Sn4C3Ge (space group P3m1), +0.75% biaxial strain in the (11-20) plane by DFT (PBEsol) -> relative change in the (11-20) interplanar spacing -0.553 %
Al2Nb3Ti3C4 (space group P-3m1), under biaxial strain of +1% in the (0001) plane by DFT (PBEsol) -> density of states within about 0.4 eV of the Fermi energy 0.324 states/eV per atom, strain energy 2.853 meV atom⁻¹, average of the two in-plane principal stresses (tension taken as positive) 3.436 GPa